Computed values

When CaLa5S8 in I-4 is calculated with DFT (PBEsol), the lattice parameter a is 8.579 Å and the cell parameter along the c axis is 8.612 Å. When Al7Ti in P2/m is calculated with DFT (r2SCAN), the lattice parameter a is 4.920 Å, the b-axis lattice constant is 2.858 Å and the cell parameter along the c axis is 9.213 Å. We ran DFT (r2SCAN) on CaHfNi2 in P4/mmm and found that its lattice parameter a is 3.230 Å and its cell parameter along the c axis is 6.846 Å. When Pb on the Sb site (Pb_Sb) (site 2 of 3) in a sheet of BiSb3SeTe5 (1 in 6) is calculated with DFT (r2SCAN), the lattice parameter a is 4.282 Å, the b-axis lattice constant is 7.435 Å, the vertical height h between the lowest and highest atoms is 7.557 Å, the ⟨d⟩ from the doped site to its 6 NNs is 3.190 Å and the relative change in area per atom is 0.328 %. When F on the N site (F_N) in NTi2Zn MAX phase (1 in 8) is calculated with DFT (r2SCAN), the lattice parameter a is 3.003 Å, the cell parameter along the c axis is 13.39 Å, the ⟨d⟩ from the doped site to its 6 NNs is 2.211 Å and the volumetric strain based on volume per atom is 0.544 %. We ran DFT (r2SCAN) on Cd7S3SeTe3 in R3m and found that its lattice parameter a is 4.385 Å and its cell parameter along the c axis is 75.36 Å. We ran DFT (r2SCAN) on B2CdGeO6 in R-3 and found that its lattice parameter a is 4.695 Å and its cell parameter along the c axis is 15.23 Å. When Ga substituting for Ag (site 2 of 2) in 4H-Ag in P63/mmc (2.78% Ga) is calculated with DFT (r2SCAN), the lattice parameter a is 2.900 Å, the cell parameter along the c axis is 9.485 Å, the ⟨d⟩ from the doped site to its 12 NNs is 2.886 Å and the volumetric strain based on volume per atom is -0.251 %. We ran DFT (r2SCAN) on Si on the O site (Si_O) in cubic perovskite BaO3Zr (4.17% Si) and found that its lattice parameter a is 4.256 Å, its ⟨d⟩ from the doped site to its 2 NNs is 2.498 Å and its volumetric strain based on volume per atom is 3.627 %. We ran DFT (r2SCAN) on La2Rh3GaSi4 in P-4m2 and found that its lattice parameter a is 4.220 Å and its cell parameter along the c axis is 10.05 Å. We ran DFT (r2SCAN) on cubic Al3Ti and found that its lattice parameter a is 3.956 Å, its crystal density is 3.455 g/cm³, its average nearest-neighbour interatomic distance is 2.797 Å and its minimum atomic pair distance r_min is 2.797 Å. As measured, it has a = 4.001 Å (metastable L1_2, AuCu3 type, made by mechanical alloying). As measured, Al3Ti (I4/mmm) has a density of 3.36 g/cm³. When BGaP2 in P3m1 is calculated with hybrid DFT (HSE06), the lattice parameter a is 3.502 Å, the cell parameter along the c axis is 11.84 Å, the crystal density is 3.761 g/cm³, the average nearest-neighbour interatomic distance is 2.099 Å and the minimum atomic pair distance r_min is 1.974 Å.